Calculated properties

* a-Si$_{3}$N$_{4}$ with an areal density of 4.3 per nm² for NH$_{2}$ and 4.3 per nm² for NH, tetrakis(ethylmethylamido)hafnium adsorbed on a full inhibitor layer of acetic acid (bound by AcOH + NH2* → C2H3O2* + NH3; 4.3 per nm²), 1.16 nm² cell: transition-state theory on optB88-vdW//r²SCAN+rVV10 (remark: not checked against measurements; crowded by its periodic images; one patch of a glass that a learned potential made; the slab has a lower form; with estimated vibrations) Arrhenius activation energy of molecular desorption at 250 °C 1.18 eV, log10 of the molecular desorption rate constant in s⁻¹ at 150 °C 6.4, log10 of the molecular desorption rate constant in s⁻¹ at 250 °C 9.1, log10 of the molecular desorption rate constant in s⁻¹ at 350 °C 10.9
* O-vacancy defect near the interface between HfO$_{2}$ and Si(001), 0.3 Å into the amorphous HfO2 from interface 1, the upper (001) face of Si against HfO2, total charge 0, reaction: among the atoms of the O vacancy + H2, a step that breaks Si-H, Si-H and O-Hf and forms Si-H and Si-H: r2SCAN (remark: one path at one site in one model; not checked against measurements) ΔE$_{IS}$ vs. neutral site + H$_{2}$(g) -0.08 eV, relative energy of the final state (zero: separated neutral site and H$_{2}$ gas molecule) 0.22 eV
* fcc Ir(111) / Mo-terminated A15 Mo3Al(001) junction, listed from the bottom up, matched at 15:4 surface cells, strained by up to 1.5%, each crystal's close-packed rows turned from the last one's by 14°: PBEsol + Landauer transport (remark: the same calculation in r2SCAN missed its lab check on sharp joins of pure metals; an idealized interface) AR 1.88 fΩ m², mean electron reflection probability for incidence from the lower Ir 82.8 %, R̄ (incident from the upper Mo$_{3}$Al) 40.0 %, area-normalised Landauer conductance, G/A 0.3269 ×10¹⁵ S/m²
* amorphous InGaZnO4 of low density (5.24 g/cm³), O atom (bonded to 3 In and 1 Ga; 3.19 Å from the defect) at an O vacancy (charge 0; the missing O was bonded to 1 In, 1 Ga and 1 Zn; nearest metals Zn at 1.6 Å, Ga at 1.8 Å, In at 2.5 Å, Zn at 2.6 Å and In at 3.1 Å): HSE06 on r²SCAN geometries (remark: such values missed their lab check; a learned potential made the glass) nuclear quadrupole coupling constant C_Q of ¹⁷O -4.02 MHz
* W$_{5}$Si$_{3}$ (pentatungsten trisilicide) (I4/mcm, no. 140), anti-site disordering, long-range order parameter 0.76, where 1 is ordered and 0 random, atoms at rest, averaged over directions: r²SCAN + Kubo-Greenwood on PBEsol geometries (remark: not checked against measurements; spin-orbit coupling, which is left out, would probably raise it) residual resistivity ρ$_{0}$ 152 uOhm cm
* elementary step N$_{2}$* → 2 N* on Al$_{3}$Sc(111) with mixed Al/Sc termination: rev-vdW-DF2 (remark: this method missed its lab check) E$_{a}$ from the adsorbed reactant 0.33 eV, transition-state energy referenced to the vapour-phase reactant -0.58 eV
* a-Al$_{2}$O$_{3}$ with a surface OH coverage of 7.2 per nm², reaction C3H7Cl2Si* + H* → C3H8 + Cl2Si* at a full inhibitor layer of trichloro(propyl)silane (bound by Si(nPr)Cl3 + H* → SiC3H7Cl2* + HCl; 2.7 per nm²), 1.11 nm² cell: ωB97M-V//r²SCAN+rVV10 (remark: r2SCAN+rVV10 missed its lab check on layers' densities and losses; a lower path may exist; one patch of a glass that a learned potential made; the saddle may be that of another motion; the slab has a lower form) reaction barrier 2.42 eV
* monoclinic ZrO2 (P21/c), Cl on O's site, charge 0, spin 1/2, on the O site with 3 Zr at a mean 2.09 Å, about C1 symmetry, nucleus: Zr with 7 O at 2.06 to 2.28 Å, 3.12 Å from the atom with the most spin: PBEsol on HSE06 geometries spin-up minus spin-down electron count in the atom's Voronoi cell 0.153 electrons